Compound	Space group	Theory	Remark	Pd3Ag4–Pd3Hg4 mixing energy (Immm endmembers as reference) [meV/atom]
Ag7 Hg1 Pd6	C2, No. 5	WC	doubtful: it includes the strain energy of another functional's geometry	-16.00